First-principles data

We ran LAK on r2SCAN geometries on an O atom (bonded to 2 In and 1 Zn; 3.92 Å from the defect) at interstitial H (charge -1; as a hydroxyl; nearest metals Ga at 2.3 Å, Ga at 2.3 Å, Zn at 2.4 Å, Zn at 2.5 Å and In at 3.2 Å) in a-InGaZnO4 model prepared by cooling at 270 K/ps (remark: such values missed their lab check; a learned potential made the glass; metals trap two of the electrons, and in HSE06 such forms are almost never as stable as charge +1; includes a lasting rearrangement of the glass) and found that its ¹⁷O QCC (C_Q) is -3.32 MHz.